First-principles data

Ti2CoGa3 [P63/mmc]; r²SCAN+rVV10; formation energy: -0.48 eV/atom
monoclinic Ca2PdAu (010) surface [#11], 4.5 Å film; r²SCAN+SOC; computed band gap: 0.00 eV
rhombohedral Nb2VWC3 [#160]; hybrid DFT (HSE06); density of states within about 0.4 eV of the Fermi level: 0.272 states/eV per atom
hexagonal MgRh2 (10-10) surface [#194], 13.2 Å film; HSE12; work function: 3.86 eV